Ni5Al [P-62m], (10-10) surface, 11.2 Å film by DFT-PBEsol -> surface energy 2.8 J/m²